HSE06 hybrid DFT predicts that a nearest-neighbor Y_Hf–C_O pair in monoclinic HfO2 (charge 0, spin 1/2, on the O site with 3 Hf at a mean 2.08 Å, about C1 symmetry, nucleus: Y with 6 O at 2.16 to 2.35 Å and 1 C at 2.83 Å, part of the defect, 2.83 Å from the atom with the most spin) has a spin-up minus spin-down electron count in the atom's Voronoi cell of 0.002 electrons, a N_p↑ − N_p↓ in the atom's PAW sphere of -0.001 electrons, an atomic d spin population ρ_d (PAW sphere) of 0.001 electrons and a N_f↑ − N_f↓ in the atom's PAW sphere of 0.001 electrons.
HSE06 hybrid DFT predicts that a nearest-neighbor Si_Hf–Ga_Hf pair in ordered Hf0.5Zr0.5O2 (Pc) (polar orthorhombic phase, Hf and Zr in alternate (001) planes, charge 0, spin 1/2, about C1 symmetry, nucleus: Zr with 7 O at 2.04 to 2.33 Å, 3.45 Å from the atom with the most spin) (remark: a lower, rearranged state exists) has a spin-up minus spin-down electron count in the atom's Voronoi cell of -0.002 electrons, a s-orbital spin population in the atom's PAW sphere of -0.001 electrons and an atomic d spin population ρ_d (PAW sphere) of -0.001 electrons.
PBEsol on HSE06 geometries gives a nearest-neighbor O_P–Cd_Ga pair in zinc blende GaP (charge -1, spin 1/2, about C3v symmetry, nucleus: P with 4 Ga at 2.36 to 2.38 Å, 6.08 Å from the atom with the most spin, mean of 6 alike) (remark: this charge is never the stable one; probably depends on the cell's size) a spin-up minus spin-down electron count in the atom's Voronoi cell of 0.010 electrons.
DD-PBE0 on HSE06 geometries predicts that a nearest-neighbor V_As–Be_Ga pair in zinc blende GaAs (F-43m) (charge -1, spin 1/2, about Cs symmetry, nucleus: Ga with 4 As at 2.45 to 2.46 Å, 4.13 Å from the atom with the most spin, mean of 2 alike) (remark: this charge is never the stable one) has a spin-up minus spin-down electron count in the atom's Voronoi cell of 0.028 electrons.
HSE06 hybrid DFT gives vanadium at the Si position paired with F at the C position in 4H-SiC (4H polytype, charge 0, spin 1, on the hexagonal site of Si and the quasi-cubic site of C, about Cs symmetry, nucleus: Si with 4 C at 1.85 to 1.91 Å, 3.09 Å from the atom with the most spin, mean of 2 alike) a spin-up minus spin-down electron count in the atom's Voronoi cell of 0.013 electrons, a s-orbital spin population in the atom's PAW sphere of 0.004 electrons and a N_p↑ − N_p↓ in the atom's PAW sphere of 0.005 electrons.
DD-PBE0 on HSE06 geometries predicts that a nearest-neighbor P_Si–F_O pair in sinoite (Si2N2O) (charge -1, spin 1/2, about C1 symmetry, nucleus: Si with 1 O at 1.63 Å and 3 N at 1.70 to 1.73 Å, 4.7 Å from the atom with the most spin) (remark: this charge is never the stable one) has a spin-up minus spin-down electron count in the atom's Voronoi cell of 0.011 electrons.
PBEsol on HSE06 geometries predicts that the point defect Mn_i in α-Ge (at the measured lattice, charge +2, spin 5/2, about Td symmetry, nucleus: Ge with 4 Ge at 2.44 to 2.45 Å, 5.02 Å from the atom with the most spin, mean of 4 alike) has a spin-up minus spin-down electron count in the atom's Voronoi cell of 0.022 electrons.
HSE06 hybrid DFT gives the point defect Bi_Si in alpha-quartz SiO2 (P3221) (charge 0, spin 1/2, about C1 symmetry, nucleus: Bi with 4 O at 2.02 to 2.11 Å, part of the defect, 2.11 Å from the atom with the most spin) a spin-up minus spin-down electron count in the atom's Voronoi cell of 0.225 electrons, a s-orbital spin population in the atom's PAW sphere of 0.194 electrons, a N_p↑ − N_p↓ in the atom's PAW sphere of -0.031 electrons and an atomic d spin population ρ_d (PAW sphere) of 0.006 electrons.
r²SCAN on HSE06 geometries gives the point defect Os_Ti in rutile TiO2 (charge 0, spin 1, about D2h symmetry, nucleus: Os with 6 O at 1.95 to 2.01 Å, part of the defect and with the most spin) a spin-up minus spin-down electron count in the atom's Voronoi cell of 1.352 electrons.
PBEsol on HSE06 geometries predicts that N on O's site next to N on O's site in rutile SnO2 (P42/mnm) (charge +2, spin 1, about C1 symmetry, nucleus: Sn with 4 O at 1.94 to 2.08 Å and 2 N at 2.12 to 2.41 Å, 2.12 Å from the atom with the most spin) has a spin-up minus spin-down electron count in the atom's Voronoi cell of 0.037 electrons.
DD-PBE0 on HSE06 geometries predicts that Pt on Al's site in wurtzite AlN (P63mc) (charge +1, spin 1, about C3v symmetry, nucleus: Pt with 4 N at 2.03 to 2.05 Å, part of the defect and with the most spin) has a spin-up minus spin-down electron count in the atom's Voronoi cell of 0.899 electrons.
PBEsol on HSE06 geometries gives a nearest-neighbor Co_i–Zn_Si pair in diamond cubic Si (charge 0, spin 1/2, about Cs symmetry, nucleus: Si with 4 Si at 2.36 to 2.39 Å and 1 Co at 2.81 Å, 2.81 Å from the atom with the most spin, mean of 2 alike) (remark: the ground state is unsure; may be spin-contaminated) a spin-up minus spin-down electron count in the atom's Voronoi cell of 0.002 electrons.
PBEsol on HSE06 geometries predicts that the point defect Cu_La in hexagonal La2O3 (charge +1, spin 1/2, about C1 symmetry, nucleus: La with 7 O at 2.26 to 2.80 Å, 2.75 Å from the atom with the most spin) (remark: a lower, rearranged state exists) has a spin-up minus spin-down electron count in the atom's Voronoi cell of -0.006 electrons.
HSE06 hybrid DFT predicts that the point defect Zr_Y in C-type Y2O3 (charge 0, spin 1/2, on the Y site with 6 O at a mean 2.28 Å, about C3 symmetry, nucleus: Y with 6 O at 2.25 to 2.33 Å, 3.52 Å from the atom with the most spin, mean of 3 alike) has a spin-up minus spin-down electron count in the atom's Voronoi cell of 0.004 electrons, a s-orbital spin population in the atom's PAW sphere of 0.001 electrons and an atomic d spin population ρ_d (PAW sphere) of 0.003 electrons.
r²SCAN on HSE06 geometries gives a nearest-neighbor Ge_Al–Cl_O pair in α-Al2O3 (charge -1, spin 1/2, about C1 symmetry, nucleus: Cl with 3 Al at 2.12 to 2.22 Å and 1 Ge at 2.65 Å, part of the defect, 2.65 Å from the atom with the most spin) a spin-up minus spin-down electron count in the atom's Voronoi cell of 0.061 electrons.
DD-PBE0 on HSE06 geometries predicts that F on N's site next to F on N's site in wurtzite GaN (P63mc) (charge +1, spin 1/2, about C1 symmetry, nucleus: F with 2 Ga at 1.94 to 2.02 Å and 1 F at 2.22 Å, part of the defect, 4.18 Å from the atom with the most spin) (remark: this charge is never the stable one) has a spin-up minus spin-down electron count in the atom's Voronoi cell of 0.001 electrons.
DD-PBE0 on HSE06 geometries predicts that P on In's site next to P on In's site in zinc-blende InP (F-43m) (charge -1, spin 1/2, about C1 symmetry, nucleus: P with 3 P at 2.22 to 2.26 Å, part of the defect, 4.81 Å from the atom with the most spin) (remark: this charge is never the stable one) has a spin-up minus spin-down electron count in the atom's Voronoi cell of 0.004 electrons.
r²SCAN on HSE06 geometries predicts that Cl on O's site next to Sc on Zr's site in monoclinic ZrO2 (P21/c) (charge -1, spin 1/2, on the O site with 3 Zr at a mean 2.09 Å, about C1 symmetry, nucleus: Zr with 7 O at 2.05 to 2.30 Å, 5.6 Å from the atom with the most spin) has a spin-up minus spin-down electron count in the atom's Voronoi cell of 0.007 electrons.